Formula	Theory	Result
Si migration along O-Si⁴⁺-O at the Si(001)/SiO2 interface (model A, around site 17, Si-O-Si angles 142° and 165°)	HSE06 (VASP, on relaxed structures, arrangements: 3, test path: True)	migration barrier 0.3 eV
Co Σ11(113) grain boundary with P substituted at the tight site	r2SCAN (our DFT code, mesh ang: 32)	per-defect segregation energy -0.23 eV; specific grain-boundary energy 0.21 J m⁻²
elementary F diffusion step along Si(2+)-O-Si(3+) at the interface between (110)-oriented Si and SiO2 (model C, across site 8, bridge angle 135°, system charge -1)	HSE06 (CP2K, on a learned potential's structure)	migration barrier 1.51 eV
boron diffusion via O-Si⁴⁺-O around site 63 (Si-O-Si bond angles of 127° and 147°) in amorphous SiO2 in the presence of an O vacancy	HSE06	E_f (relative to the atom in c-Si) 3.72 eV; energy after the jump minus energy before -1.62 eV; migration barrier 0.82 eV
a Σ5(310) grain boundary in Cu, second form, with O in hole 3	r2SCAN (CP2K, on a learned potential's structure, mesh ang: 28, transmission mesh ang: 130)	specific resistance AR 0.784 fΩ m²
Ru (11-24) GB (model 2) with two vacancies (one at the open lattice site, one at the tight lattice site)	r2SCAN (our DFT code, on a learned potential's structure, mesh ang: 32)	per-defect segregation energy -1.42 eV; specific grain-boundary energy 3.552 J m⁻²
the insertion of Al(CH3) into H3Si-SH	CCSD(T) at the basis limit	entrance-channel well depth 14.08 kJ/mol; energy barrier of the insertion reaction 44.45 kJ/mol; energy of reaction -178.32 kJ/mol
a Σ3(111) grain boundary in Cu with C in hole 1, in a 5-fold cell	r2SCAN (CP2K, on a learned potential's structure, mesh ang: 44, transmission mesh ang: 220)	specific resistance AR 0.409 fΩ m²
O on Cu–Rh–Cu(111) under +1% strain	the mean of r2SCAN and BEEF-vdW	adsorption energy of atomic oxygen at 1/4 monolayer coverage -1.84 eV; differential O chemisorption energy (1/4 → 1/2 ML) -0.28 eV; energy to exchange the top two layers with adsorbed oxygen -0.087 eV atom⁻¹
insertion of CF2 into the H3Si–NH2 bond	MP2 (PySCF, basis: jun-cc-pV(Q+d)Z)	energy barrier of the insertion reaction 12.03 kJ/mol
oxygen chemisorbed on a one-atom-thick palladium overlayer on the (111) face of silver at +4 percent strain	the mean of r2SCAN and BEEF-vdW	adsorption energy of atomic oxygen at 1/4 monolayer coverage -1.44 eV; work function change at 1/4 ML 0.53 eV; energy to exchange the top two layers with adsorbed oxygen 0.27 eV atom⁻¹
Σ19(116) grain boundary in Mo with substitutional S at the loose site	LDA (CP2K, on a learned potential's structure, mesh ang: 28, transmission mesh ang: 130)	specific resistance AR 0.918 fΩ m²